{"formula": "monoclinic C20H8S2", "sg": "P21/c", "case": "at 3 GPa", "xc": "r2SCAN+D3(BJ)", "remark": "without LO-TO splitting", "ω_max(Γ) [1/cm]": 3249}
{"formula": "tetragonal Au3PSe4", "sg": "I-42m", "xc": "GGA-PBEsol", "remark": "without LO-TO splitting", "ω_max(Γ) [1/cm]": 314}
{"formula": "monoclinic Ta2SnO6", "sg": "C2/m", "xc": "GGA-PBEsol", "remark": "without LO-TO splitting", "ω_max(Γ) [1/cm]": 803}
{"formula": "orthorhombic YbFeIn2", "sg": "Cmcm", "xc": "MACE-MPA-0 (machine-learned potential)", "remark": "without LO-TO splitting", "ω_max(Γ) [1/cm]": 162}
{"formula": "monoclinic tetrafluorobenzene", "sg": "P21/c", "case": "at 4 GPa", "xc": "HSE06+D3(BJ)", "remark": "without LO-TO splitting", "ω_max(Γ) [1/cm]": 3314}
{"formula": "trigonal Sn7Pb7Si2", "sg": "P3m1", "xc": "SevenNet-l3i5 (machine-learned potential)", "remark": "doubtful: it relaxed to a cell whose proportions differ from the given one's by over 8%; without LO-TO splitting", "ω_max(Γ) [1/cm]": 289}
{"formula": "InPS3", "sg": "Immm", "xc": "LDA", "remark": "doubtful: it relaxed to a cell whose proportions differ from the given one's by over 8%; without LO-TO splitting", "ω_max(Γ) [1/cm]": 626}
{"formula": "hexagonal EuMg5", "sg": "P6/mmm", "xc": "r²SCAN", "remark": "without LO-TO splitting", "ω_max(Γ) [1/cm]": 301}
{"formula": "Ni3AuCu2", "sg": "P6/mmm", "xc": "PET-OMat-S (machine-learned potential)", "remark": "without LO-TO splitting", "ω_max(Γ) [1/cm]": 292}
{"formula": "monoclinic C7H12Cl6N6O6", "sg": "C2", "case": "at 1 GPa", "xc": "r2SCAN+D3(BJ)", "remark": "without LO-TO splitting", "ω_max(Γ) [1/cm]": 3763}
{"formula": "orthorhombic zinc metasilicate", "sg": "Ibam", "case": "+2% uniaxial strain along [001], other dimensions held", "xc": "r2SCAN+D3(BJ)", "remark": "without LO-TO splitting", "ω_max(Γ) [1/cm]": 1076}
{"formula": "V5Zn2Al", "sg": "I4/mmm", "xc": "HSE", "remark": "without LO-TO splitting", "ω_max(Γ) [1/cm]": 438}
{"formula": "triclinic C10H7Sb3", "sg": "P-1", "xc": "r2SCAN+D3(BJ)", "remark": "without LO-TO splitting", "ω_max(Γ) [1/cm]": 3174}
{"formula": "tetragonal Hf4WCN4", "sg": "I4mm", "xc": "MACE-MPA-0 (machine-learned potential)", "remark": "without LO-TO splitting", "ω_max(Γ) [1/cm]": 531}
{"formula": "trigonal MgLaPt2Al2", "sg": "P-3m1", "xc": "HSE", "remark": "without LO-TO splitting", "ω_max(Γ) [1/cm]": 334}
{"formula": "orthorhombic C6H9FO4", "sg": "P212121", "xc": "rVV10", "remark": "without LO-TO splitting", "ω_max(Γ) [1/cm]": 3309}
{"formula": "orthorhombic Fr3RbBrCl3", "sg": "Amm2", "xc": "PET-MAD-S 1.6 (machine-learned potential)", "remark": "without LO-TO splitting", "ω_max(Γ) [1/cm]": 100}
{"formula": "hexagonal ZrNiSi", "sg": "P63mc", "xc": "PET-OMat-S (machine-learned potential)", "remark": "without LO-TO splitting", "ω_max(Γ) [1/cm]": 349}
{"formula": "tetragonal UCoGa5", "sg": "P4/mmm", "case": "+1% uniaxial strain along [001]", "xc": "GGA-PBEsol", "remark": "without LO-TO splitting", "ω_max(Γ) [1/cm]": 263}
{"formula": "orthorhombic Nb4Ni3Rh", "sg": "Pmmm", "xc": "PET-OMat-S (machine-learned potential)", "remark": "without LO-TO splitting", "ω_max(Γ) [1/cm]": 260}
{"formula": "RuCo2Ni", "sg": "Cm", "xc": "PET-OMat-S (machine-learned potential)", "remark": "without LO-TO splitting", "ω_max(Γ) [1/cm]": 255}
{"formula": "Sc2ZrTiCo4", "sg": "P4/mmm", "xc": "MACE-MPA-0 (machine-learned potential)", "remark": "without LO-TO splitting", "ω_max(Γ) [1/cm]": 273}
{"formula": "rhombohedral lithium hexafluoroplumbate", "sg": "R3", "xc": "PET-MAD-S 1.6 (machine-learned potential)", "remark": "without LO-TO splitting", "ω_max(Γ) [1/cm]": 526}
{"formula": "rhombohedral Hf5C4Se", "sg": "R-3m", "xc": "SevenNet-0 (machine-learned potential)", "remark": "without LO-TO splitting", "ω_max(Γ) [1/cm]": 631}